compound; case; method; remark; leaving-group distance d(Ge–Se_lg) at the attacked Ge [Å]; Ge–F distance (attacked atom to the molecule's F) [Å]; F(molecule)–H(transferred) distance [Å]; r(leaving Se···transferred H) [Å]
GeSe2 (amorphous); reaction Ge-Se + HF → Ge-F + H-Se of one molecule with one Ge-Se bond, at one 2.44 Å bond picked for a low transition state, with the attacked Ge bonded to 2 Se, and the leaving Se to 2 Ge at an angle of 94° to the bond, with the molecule beside it, before it reacts; r²SCAN+rVV10; a learned potential made the glass; 2.48; 4.41; 0.96; 2.20